r2SCAN+rVV10 gives BaMnC (space group P4/nmm) an ε2 at 0.5 eV excluding the intraband (Drude) term of 36, an ε2 at 0.75 eV excluding the intraband (Drude) term of 24, an ε2 at 1 eV excluding the intraband (Drude) term of 24, an ε2 at 1.25 eV excluding the intraband (Drude) term of 20, an ε2 at 1.5 eV excluding the intraband (Drude) term of 17 and an ε2 at 2 eV excluding the intraband (Drude) term of 9.8.